Simulation summary

* regular As-As bond with added H near the interface of Al2O3 on As-terminated In0.5Ga0.5As(001), 1.2 Å below the upper Al₂O₃/As-terminated In₀.₅Ga₀.₅As(001) interface (interface 1), in the In₀.₅Ga₀.₅As: DFT (r2SCAN) (remark: one site in one model; shallow levels aren't counted; includes a wider rearrangement of the stack) stable charge state q for EF anywhere in the In₀.₅Ga₀.₅As band gap 1 e